r2SCAN+rVV10 gives a Pca2_1 Hf₀.₅Zr₀.₅O₂ (100) slab in vacuum (6 cation layers) (polar axis c, Hf and Zr in alternate planes, 1×2 cell, bare, doped with 1 Ba for Hf and 1 O vacancy per 51 Å² cell, dopants in the second cation layer at the face with the lower vacuum level before doping) (remark: not checked against measurements; includes a lasting rearrangement of the host) an effective coordination number averaged over Ba sites of 7.5, an average Ba bond length of 2.623 Å, an average Bader effective charge of Ba of 1.54 e, a nearest oxygen vacancy–barium distance of 1.46 Å and a bond-vector change averaged over bonds far from the dopants of 0.03 Å.